formula, symmetry, case, theory, remark, surface energy σ [J m-2]
orthorhombic Au2Al (100) surface, "Pnma, #62", 10.2 Å slab, SOGGA, doubtful: it includes the strain energy of another functional's geometry, 1.46